compound; functional; remark; barrier height from the adsorbed reactant to the transition state [eV]
the reaction MoCp2* → Mo(Cp)* + (Cp)* on Si-terminated tetragonal MoSi2(112); optB88-vdW//rev-vdW-DF2; "the same calculation in rev-vdW-DF2 missed its lab check; the saddle is mainly another motion than the bond's breaking"; 0.35
C2* → 2 C* on the Si-terminated NbSi2(10-12) surface; rev-vdW-DF2; "this method missed its lab check; the saddle has no imaginary mode on a rigid slab"; 1.43
Al(CH3CH(CH2)CH3)3F* → Al(CH3CH(CH2)CH3)2F* + CH3CH(CH2)CH3* on the Al-terminated Al3Ti(110) surface; RPBE//rev-vdW-DF2; "an earlier saddle may be higher; only an estimate, as no saddle converged"; 0.36
decomposition of adsorbed CHNH2 to adsorbed NH2 and adsorbed CH on the Mo(111) surface; optB88-vdW//rev-vdW-DF2; the same calculation in rev-vdW-DF2 missed its lab check; 0.47
dissociation step *Al(CH2CHCH2)(C2H5) → *Al(CH2CHCH2) + *C2H5 on the (110) facet of IrAl terminated by both Al and Ir; RPBE//rev-vdW-DF2; -; 1.08
dissociation of adsorbed CH3NHCH into adsorbed CH3NHC and an adsorbed H atom on Ni-terminated δ-Ni2Si(100) (axes b < a < c); optB88-vdW//rev-vdW-DF2; the same calculation in rev-vdW-DF2 missed its lab check; 0.78
conversion of the ring species cyclo[C(CC)CHCHC(CH2)CHCH]* to cyclo[C(CC)CHCHC(CH)CHCH]* with release of H* onto Ru(0001); rev-vdW-DF2; this method missed its lab check; 0.60
the reaction CH2OH* → CH2* + OH* on Co(0001); optB88-vdW//rev-vdW-DF2; the same calculation in rev-vdW-DF2 missed its lab check; 0.52